Within DFT (PBEsol), NiPt2TiSi4 in Pm, monoclinic (+2% biaxial (010) strain at constant perpendicular cell length) is found to have an average nearest-neighbor distance ⟨dNN⟩ of 2.421 Å, a shortest Ni nearest-neighbour distance of 2.370 Å and a longest Ni–X distance (X = first-shell neighbor) of 2.508 Å.
Within r2SCAN meta-GGA, Cr3Hf2CN4 in R-3m, rhombohedral (in the unit cell of Hf2Ti3CN4) is found to have an average nearest-neighbor distance ⟨dNN⟩ of 2.182 Å and a ⟨d⟩ from the Cr site to its 6 NNs of 2.156 Å.